Computed values

Compound & Space group & Case & Functional & Remark & Result \\
\hline
gas-phase reaction CuCl(SMe2) → CuCl + Me2S & - & - & ωB97M(2)//PBE0-D3(BJ) & this method missed its lab check & BDE at 298 K 190.3 kJ mol⁻¹ \\
amorphous oxide of Ga and Zn in the atomic ratio 1:2 & - & O atom (bonded to 4 Zn; 3.05 Å from the defect) at an O vacancy (charge 0; the missing O was bonded to 4 Zn; nearest metals Zn at 1.5 Å, Zn at 1.5 Å, Zn at 1.8 Å, Ga at 2.9 Å and Zn at 3.0 Å) & LAK on r²SCAN geometries & such values missed their lab check; a learned potential made the glass & ¹⁷O quadrupolar coupling constant C_Q -2.75 MHz \\
polar orthorhombic (Pca21) ZrO2 & - & (111) film at +3% biaxial strain & HSE06 on r²SCAN+rVV10 geometries & not checked against measurements & calculated bandgap energy 5.49 eV \\
hexagonal lanthanum sesquioxide & - & Ru at an interstitial site & r²SCAN & this charge state isn't settled & d_min(Ru–O), q = +4 2.08 Å \\
rearranged model of amorphous Al2O3 with OH termination in which chlorine replaces 5.4 OH groups per square nanometer & - & 1.11 nm² cell & HSE06//r²SCAN+rVV10 & a rebuilt layer, which a real surface needn't reach; one patch of a glass that a learned potential made & E_vac(modified) − E_vac(unmodified), each relative to the potential deep in the slab 2.86 eV \\
CoSi (cobalt monosilicide) & P213, no. 198 & Si_Co antisite paired with an Co interstitial, lowest such form found & RPBE + dilute-defect thermodynamics with r²SCAN vibrations & not checked against measurements; the vibrations' electronic state is unsure & log10 ceq (per lattice site) at 400 °C, stoichiometric composition -39.2; log10 of the equilibrium defect concentration per lattice site at 400 °C with 0.2 at.% excess Co -42.0; log10 of the equilibrium defect concentration per lattice site at 400 °C with 0.2 at.% excess Si -33.7 \\
amorphous SiO2 network & - & one Ne atom & PBE0-D3(BJ) on r²SCAN+rVV10 geometries & not checked against measurements; a learned potential made the glass & median permeation barrier over 5 cells (highest point on the lowest-barrier path through the glass, relative to the free gas) 0.39 eV; overall diffusion barrier along the optimal minimum-energy path (MEP) through the glass, referenced to the lowest-energy site (5-cell median) 0.47 eV \\
Σ3 (111)[1-10] symmetric tilt grain boundary of CsCl-structured NiAl with H in interstitial sites & - & 7.04 solute atoms per nm² & r²SCAN & - & shortest H–Ni interatomic distance 1.59 Å; Bader charge on the hydrogen solute -0.62 e; grain boundary expansion relative to the clean boundary, measured along the boundary normal 0.16 Å \\
Pca2_1 HfO2 (001) slab in vacuum (6 cation layers) & - & polar axis c, 1×2 cell, with 2 × (OH⁻ added on the positive face and H⁺ added on the negative face) per 52 Å² cell & r²SCAN+rVV10 & not checked against measurements & percent change in the distance between cation planes 1 and 2 with respect to the bulk (counting from the positively polarized surface) -4.5 %; percent change in the distance between cation planes 2 and 3 with respect to the bulk (counting from the positively polarized surface) -0.3 %; percent change in the distance between cation planes 3 and 4 with respect to the bulk (counting from the positively polarized surface) -0.6 %; percent change in the distance between cation planes 4 and 5 with respect to the bulk (counting from the positively polarized surface) 0.6 %; percent change in the distance between cation planes 5 and 6 with respect to the bulk (counting from the positively polarized surface) 1.1 % \\
one F atom on free-standing monolayer h-BN with a four-atom hole (one N and its three neighbours) whose 6 rim atoms are replaced by O & - & at the transition state for passing through & r²SCAN+rVV10 & - & ΔE_def of the membrane 0.01 eV; net spin magnetisation 1 μ_B \\
4H-carborundum & - & pair made of H at an interstitial site and Sc substituting for Si, 4H polytype, charge -2, Cs symmetry, local vibrational mode: the highest of 3, mainly a stretch of Sc-H & RPBE at r²SCAN's lattice & - & harmonic frequency calculated in the 96-atom host supercell with one k-point 1644 cm-1 \\
Al3 cluster adsorbed on clean InP(110) & - & unreacted with the surface & r²SCAN+rVV10 & this method missed its lab check; may include a change of the surface itself; the flat form isn't level & energy of the heaped or upright form less the flat-lying form 0.85 eV \\
gaseous MgF2 & - & name: magnesium difluoride & ωB97M-V//ωB97X-D3(BJ) & not checked against measurements; unsure, as CCSD(T) disagrees & ionization energy (adiabatic) 12.63 eV \\
zircon-type hafnium(IV) silicate & - & Mo substituting for Hf & G₀W₀@r²SCAN + r²SCAN relaxation energies & less sure for a partly filled d or f shell; the host's gap may be too narrow; not converged with the cell's size; not checked against measurements & double donor level (+1/+2) above Ev 2.08 eV \\
reaction TaCl4I(g) → TaCl3I(g) + Cl(g) & - & - & CCSD(T)//ωB97X-D3(BJ) & not checked against measurements & energy required to break the bond at T = 0 K 3.54 eV \\
GaN (gallium mononitride) & P63mc, no. 186 & In substituting for Ga at the I1 intrinsic stacking fault on (0001), charge 0 & HSE06 on r²SCAN geometries & not checked against measurements & segregation energy at the site closest to the fault plane (negative = bound) -0.007 eV \\
reaction Cu(acac)2* → Cu(acac)* + acac* on Al-terminated θ-CuAl2(001) precovered with 10.9 O per nm² & - & 1.83 nm² cell, acac: acetylacetonate & rev-vdW-DF2 & this method missed its lab check on clean surfaces' barriers; the layer has a lower arrangement that the search missed; the surface itself rearranges; counts from the reactant's rearranged layer; the top may be too high, as its layer is in a higher form than the reactant's; only an estimate, as no saddle converged; it binds differently on the clean surface; the clean surface's cell may differ in width; the clean surface's value is doubtful; further bonds break past the saddle & transition-state destabilisation relative to the clean surface, both energies referenced to the gas (positive = less stable) 0.14 eV \\
single gas-phase pair of neutral Si and Cr atoms & - & lowest electronic state found, relative to the separate atoms & scalar-relativistic CCSD(T) & not checked against measurements & energy relative to the separated atoms at R = 0.45 Å 956.8 eV; energy relative to the separated atoms at R = 0.5 Å 710.6 eV; energy relative to the separated atoms at R = 0.6 Å 420.6 eV; energy relative to the separated atoms at R = 0.8 Å 170.2 eV; energy relative to the separated atoms at R = 0.9 Å 104.1 eV; energy relative to the separated atoms at R = 1 Å 63.81 eV \\
SiH3(NiPr2) adsorbed at the fluorinated (10-10) face of wurtzite ZnO, 11.9 F per square nanometre & - & coverage 0.75 per nm², intact & r²SCAN+rVV10 & the surface is metastable, as it has a lower form; a bond of the surface opens & shortest N(adsorbate)-Zn(surface) bond length 2.06 Å; largest Δr(Si–N) upon adsorption 0.093 Å; largest Δr(C–N) upon adsorption 0.059 Å; largest Δr(Si–H) upon adsorption -0.012 Å \\
gaseous Ge(OH)3 & - & name: trihydroxogermanium & binary-encounter-Bethe (BEB) theory on Hartree-Fock orbitals with an ωB97M-V threshold & not checked against measurements & electron-impact TICS at 10 eV 0.0863 Å²; electron-impact TICS at 12 eV 0.251 Å²; electron-impact TICS at 15 eV 0.615 Å²; electron-impact TICS at 20 eV 2.05 Å²; electron-impact TICS at 30 eV 4.59 Å²; electron-impact TICS at 50 eV 6.98 Å² \\
beta-trisilicon tetranitride & - & O substituting for N, 2c (on the threefold axis) N site, charge -1, no free-carrier scattering, 1e20 defects/cm³, averaged over directions & HSE06 (partly with r²SCAN force constants) + T-matrix and Boltzmann transport & the same calculation in r2SCAN missed its lab check on dopants that give free carriers; this method makes the pure crystal's conductivity far too high & LTC at 300 K with the defect modelled solely by its mass difference ΔM 203 W m-1 K-1 \\
the gas-phase dissociative ionization e⁻ + AsCl2(NEt2) → AsCl(NEt2)⁺ + Cl + 2 e⁻ & - & - & r²SCAN-D4//ωB97X-D3(BJ) & not checked against measurements & minimum energy thermochemically required for the reaction at 0 K 9.90 eV \\
dissociation step *CHCHC → *CHC + *CH on the (0001) facet of Ru & - & - & optB88-vdW//rev-vdW-DF2 & the same calculation in rev-vdW-DF2 missed its lab check & activation energy (Ea) relative to the adsorbed reactant state 0.96 eV \\
ZrO2 (Pca2₁) doped with Ti at 6.25% of the cation sublattice & - & clamped to the polar phase's (001) plane at +3% biaxial strain, in its own lowest orientation, one quasi-random Zr30Ti2O64 cell & r²SCAN+rVV10 & not checked against measurements & shortest lattice parameter of the pseudocubic cell 4.965 Å; intermediate pseudo-cubic cell parameter 5.192 Å; longest pseudocubic lattice constant 5.422 Å \\
HF2⁻-induced splitting of Ge(SiH3)(OH)2-SiH3 (SiGe model cluster) at its Ge–Si bond under aqueous conditions & - & 4 further explicit waters, etchant at 1 mol/L, direct path with no adduct & ωB97M-V/C-PCM//B3LYP-D4 & this method missed its lab check; ωB97M-V's barriers for Ge and SiGe are far above those from measured etch rates & ΔG‡(25 °C, largest rise from reactants or any earlier minimum) 133.1 kJ mol⁻¹; base-10 logarithm of the per-bond Eyring rate in s⁻¹ at 25 °C and an etchant concentration of 1 mol L⁻¹ -10.5 \\
V_O near the a-SiO2/a-InGaZnO4 interface & - & 3.0 Å into the amorphous SiO2 from interface 2, at a site bonded to 2 Si & HISS & one site in one model; a metastable level in HSE06; the same calculation in HSE06 missed its lab check & +1/0 CTL referenced to the VBM of amorphous InGaZnO4 3.16 eV \\
gas-phase dissociative ionization e⁻ + BMe(OiPr) → B(OiPr) + CH3⁺ + 2 e⁻ & - & - & PBE0-D3(BJ)//ωB97X-D3(BJ) & not checked against measurements & minimum energy thermochemically required for the reaction at 0 K 12.60 eV \\
the gas-phase dissociative ionization e⁻ + SnMe2(NMe2) → SnMe2 + NMe2⁺ + 2 e⁻ & - & - & ωB97M-V//ωB97X-D3(BJ) & not checked against measurements; a ground state's spin is unsure; the ion is taken intact, though it has a lower isomer & minimum energy thermochemically required for the reaction at 0 K 10.36 eV \\
(OH + H)/Si(100)-(2×1) (one pair per dimer, all OH on one side of the row) & - & reacted HCOOH (inserted into a surface Si-Si bond), coverage 0.85 per nm² & r²SCAN on r²SCAN+rVV10 geometries & other products may be lower & change in the vacuum energy level from the adsorbate-free to the adsorbate-covered surface -0.25 eV \\
reaction SnCl3I(g) + e⁻ → SnCl3(g) + I⁻(g) & - & - & ωB97M-V//ωB97X-D3(BJ) & not checked against measurements & minimum energy thermochemically required for the reaction at 0 K -0.59 eV \\
In/Nb co-doped tetragonal Hf0.5Zr0.5O2 (P42/nmc) with 12.5% In and 12.5% Nb on the cation sites & - & stress-free, one quasi-random Hf12Zr12In4Nb4O64 cell & HSE06 on r²SCAN+rVV10 geometries & not checked against measurements & calculated bandgap energy (counting any defect levels) 4.79 eV \\
gas-phase reaction SnMe3(dmae) → SnMe3 + dmae & - & dmae: 2-dimethylaminoethoxo & a collision-limit estimate on ωB97M-V//PBE0-D3(BJ) & not checked against measurements & log10 of the upper limit to the high-pressure-limit rate constant (s⁻¹) at 200 °C -18.7; log10 of the upper limit to the high-pressure-limit rate constant (s⁻¹) at 300 °C -11.9; log10 of the upper limit to the high-pressure-limit rate constant (s⁻¹) at 400 °C -7.2 \\